Computed values

## tetragonal Fe$_{2}$Pt$_{5}$Zn in I4/mmm, tetragonal, NSP calculation
LDA results
theoretical energy gap: 0.00 eV

## monoclinic PdSe$_{3}$SnTe in P2$_{1}$, monoclinic, under uniaxial strain of -1% in the [010] direction
HSE06 results
theoretical energy gap: 0.57 eV